{"compound": "TiSb2S5", "space_group": "C2/m", "method": "vdW-DF-cx", "volume [Å³ per atom]": 23.8}
{"compound": "SrZr2N2I4", "space_group": "P21/m", "method": "r2SCAN+rVV10", "volume [Å³ per atom]": 30.6}
{"compound": "WTeBr4", "space_group": "I4", "method": "r2SCAN+rVV10", "volume [Å³ per atom]": 32.8}
{"compound": "Na5U3O12", "space_group": "R-3", "system": "ISPIN = 1", "method": "DFT-r2SCAN", "volume [Å³ per atom]": 14.3}